Crystal, Case, Method, Remark, Optical permittivity normal to (001)
bulk tetragonal (P4mm) BaTiO3, stress-free, PBEsol on r2SCAN+rVV10 geometries, not checked against measurements, 5.65
bulk PbTiO3 with the polar tetragonal P4mm structure, cell fully optimized at zero pressure, PBEsol on r2SCAN+rVV10 geometries, not checked against measurements, 6.77
ferroelectric o-phase (Pca21) of bulk HfO2, cell fully optimized at zero pressure, PBEsol on r2SCAN+rVV10 geometries, not checked against measurements, 5